First-principles data

crystal & system & functional & remark & result \\
\hline
near-interface O dangling bond bonded to two Hf for a-HfO$_2$ on 1L-MoS$_2$ & distance from interface 1 into the amorphous HfO$_2$: 1.2 Å & TASK & one site in one model; one charge is only metastable; the glass itself may hold the carrier; the same calculation in HSE06 missed its lab check & transition level above valence band of monolayer MoS2 (+1/0) -0.07 eV; transition level above valence band of monolayer MoS2 (+1/-1) -0.17 eV; transition level above valence band of monolayer MoS2 (0/-1) -0.27 eV \\
O dangling bond on an O with a single Al neighbor near the interface of amorphous Al$_2$O$_3$ on single-layer MoS$_2$ & distance from interface 2 into the amorphous Al$_2$O$_3$: 0.3 Å & TASK & one site in one model; a metastable level in HSE06; includes a wider rearrangement of the stack; the carrier is trapped on other atoms nearby; not converged with the cell's size; the same calculation in HSE06 missed its lab check & transition level above valence band of monolayer MoS2 (+1/0) 1.73 eV \\
S vacancy near the interface between amorphous SiO$_2$ and monolayer MoS$_2$, SiO$_2$ on top & d = 1.5 Å from interface 1 into ML MoS$_2$ & HISS & one site in one model; includes a wider rearrangement of the stack; a broken-symmetry spin state; the same calculation in HSE06 missed its lab check & transition level above valence band of monolayer MoS2 (0/-1) 1.18 eV \\
a Mo vacancy near the interface of h-BN on monolayer MoS2 & 3.1 Å into the monolayer MoS2 from interface 2, at a site bonded to 6 S & TASK & one site in one model; one charge is only metastable; the carrier is trapped on other atoms nearby; not converged with the cell's size; a broken-symmetry spin state; the same calculation in HSE06 missed its lab check & transition level above valence band of monolayer MoS2 (+2/+1) -0.44 eV; transition level above valence band of monolayer MoS2 (+1/0) -0.03 eV \\